binary-encounter-Bethe (BEB) theory on Hartree-Fock orbitals with an ωB97M-V threshold gives gaseous CoCp(CNMe) (name: (cyclopentadienyl)(methyl isocyanide)cobalt) (remark: not checked against measurements; Hartree-Fock's electronic state may differ from DFT's) a total electron impact ionisation cross-section at 50 eV of 18.4 Å², a total electron impact ionisation cross-section at 70 eV of 19.7 Å², a total electron impact ionisation cross-section at 100 eV of 19.5 Å², a total electron impact ionisation cross-section at 200 eV of 16.0 Å², a total electron impact ionisation cross-section at 500 eV of 9.75 Å² and a total electron impact ionisation cross-section at 1000 eV of 6.02 Å².

binary-encounter-Bethe (BEB) theory on Hartree-Fock orbitals with an ωB97M-V threshold predicts that gaseous Bi(NMe2)3 (name: tris(dimethylamido)bismuth) (remark: not checked against measurements) has a total electron impact ionisation cross-section at 50 eV of 27.1 Å², a total electron impact ionisation cross-section at 70 eV of 28.6 Å², a total electron impact ionisation cross-section at 100 eV of 27.7 Å², a total electron impact ionisation cross-section at 200 eV of 21.7 Å², a total electron impact ionisation cross-section at 500 eV of 12.7 Å² and a total electron impact ionisation cross-section at 1000 eV of 7.64 Å².

binary-encounter-Bethe (BEB) theory on Hartree-Fock orbitals with an ωB97M-V threshold predicts that gaseous LuI2 (name: lutetium diiodide) (remark: not checked against measurements; Hartree-Fock's electronic state may differ from DFT's) has a total electron impact ionisation cross-section at 50 eV of 14.8 Å², a total electron impact ionisation cross-section at 70 eV of 14.6 Å², a total electron impact ionisation cross-section at 100 eV of 13.4 Å², a total electron impact ionisation cross-section at 200 eV of 10.1 Å², a total electron impact ionisation cross-section at 500 eV of 5.89 Å² and a total electron impact ionisation cross-section at 1000 eV of 3.68 Å².

binary-encounter-Bethe (BEB) theory on Hartree-Fock orbitals with an ωB97M-V threshold gives gaseous ZrMe(OMe) (name: methoxo(methyl)zirconium) (remark: not checked against measurements; Hartree-Fock's electronic state may differ from DFT's; a ground state's spin is unsure) a total electron impact ionisation cross-section at 50 eV of 12.5 Å², a total electron impact ionisation cross-section at 70 eV of 12.9 Å², a total electron impact ionisation cross-section at 100 eV of 12.5 Å², a total electron impact ionisation cross-section at 200 eV of 9.80 Å², a total electron impact ionisation cross-section at 500 eV of 5.74 Å² and a total electron impact ionisation cross-section at 1000 eV of 3.48 Å².

binary-encounter-Bethe (BEB) theory on Hartree-Fock orbitals with an ωB97M-V threshold predicts that gaseous Hf(NCO)3 (name: tris(isocyanato)hafnium) (remark: not checked against measurements; Hartree-Fock's electronic state may differ from DFT's) has a total electron impact ionisation cross-section at 50 eV of 13.5 Å², a total electron impact ionisation cross-section at 70 eV of 15.1 Å², a total electron impact ionisation cross-section at 100 eV of 15.4 Å², a total electron impact ionisation cross-section at 200 eV of 13.1 Å², a total electron impact ionisation cross-section at 500 eV of 8.16 Å² and a total electron impact ionisation cross-section at 1000 eV of 5.07 Å².

binary-encounter-Bethe (BEB) theory on Hartree-Fock orbitals with an ωB97M-V threshold gives gaseous Mo(C4H6)(CO)4 (name: (butadiene)tetracarbonylmolybdenum) (remark: not checked against measurements; Hartree-Fock's electronic state may differ from DFT's) a total electron impact ionisation cross-section at 50 eV of 22.2 Å², a total electron impact ionisation cross-section at 70 eV of 24.2 Å², a total electron impact ionisation cross-section at 100 eV of 24.2 Å², a total electron impact ionisation cross-section at 200 eV of 20.1 Å², a total electron impact ionisation cross-section at 500 eV of 12.2 Å² and a total electron impact ionisation cross-section at 1000 eV of 7.49 Å².

binary-encounter-Bethe (BEB) theory on Hartree-Fock orbitals with an ωB97M-V threshold gives gaseous Si(SiH3)3 (name: tris(silyl)silicon) (remark: not checked against measurements) a total electron impact ionisation cross-section at 50 eV of 16.8 Å², a total electron impact ionisation cross-section at 70 eV of 16.7 Å², a total electron impact ionisation cross-section at 100 eV of 15.3 Å², a total electron impact ionisation cross-section at 200 eV of 11.1 Å², a total electron impact ionisation cross-section at 500 eV of 6.09 Å² and a total electron impact ionisation cross-section at 1000 eV of 3.59 Å².

binary-encounter-Bethe (BEB) theory on Hartree-Fock orbitals with an ωB97M-V threshold predicts that gaseous AlH(SiH3) (name: hydrido(silyl)aluminium) (remark: not checked against measurements) has a total electron impact ionisation cross-section at 50 eV of 9.04 Å², a total electron impact ionisation cross-section at 70 eV of 8.74 Å², a total electron impact ionisation cross-section at 100 eV of 7.87 Å², a total electron impact ionisation cross-section at 200 eV of 5.59 Å², a total electron impact ionisation cross-section at 500 eV of 3.02 Å² and a total electron impact ionisation cross-section at 1000 eV of 1.76 Å².

binary-encounter-Bethe (BEB) theory on Hartree-Fock orbitals with an ωB97M-V threshold gives gaseous MoH (name: molybdenum monohydride) (remark: not checked against measurements; Hartree-Fock's electronic state may differ from DFT's) a total electron impact ionisation cross-section at 50 eV of 6.67 Å², a total electron impact ionisation cross-section at 70 eV of 6.65 Å², a total electron impact ionisation cross-section at 100 eV of 6.25 Å², a total electron impact ionisation cross-section at 200 eV of 4.80 Å², a total electron impact ionisation cross-section at 500 eV of 2.77 Å² and a total electron impact ionisation cross-section at 1000 eV of 1.67 Å².

binary-encounter-Bethe (BEB) theory on Hartree-Fock orbitals with an ωB97M-V threshold gives gaseous Zn(SiH3) (name: (silyl)zinc) (remark: not checked against measurements) a total electron impact ionisation cross-section at 50 eV of 8.19 Å², a total electron impact ionisation cross-section at 70 eV of 8.14 Å², a total electron impact ionisation cross-section at 100 eV of 7.57 Å², a total electron impact ionisation cross-section at 200 eV of 5.83 Å², a total electron impact ionisation cross-section at 500 eV of 3.52 Å² and a total electron impact ionisation cross-section at 1000 eV of 2.21 Å².

binary-encounter-Bethe (BEB) theory on Hartree-Fock orbitals with an ωB97M-V threshold predicts that gaseous Mo(C2H4) (name: (ethylene)molybdenum) (remark: not checked against measurements; Hartree-Fock's electronic state may differ from DFT's) has a total electron impact ionisation cross-section at 50 eV of 12.1 Å², a total electron impact ionisation cross-section at 70 eV of 12.3 Å², a total electron impact ionisation cross-section at 100 eV of 11.7 Å², a total electron impact ionisation cross-section at 200 eV of 9.06 Å², a total electron impact ionisation cross-section at 500 eV of 5.24 Å² and a total electron impact ionisation cross-section at 1000 eV of 3.16 Å².

binary-encounter-Bethe (BEB) theory on Hartree-Fock orbitals with an ωB97M-V threshold predicts that gaseous MoCl(PMe3)2 (name: chlorobis(trimethylphosphine)molybdenum) (remark: not checked against measurements; Hartree-Fock's electronic state may differ from DFT's) has a total electron impact ionisation cross-section at 50 eV of 32.5 Å², a total electron impact ionisation cross-section at 70 eV of 33.8 Å², a total electron impact ionisation cross-section at 100 eV of 32.4 Å², a total electron impact ionisation cross-section at 200 eV of 25.1 Å², a total electron impact ionisation cross-section at 500 eV of 14.4 Å² and a total electron impact ionisation cross-section at 1000 eV of 8.69 Å².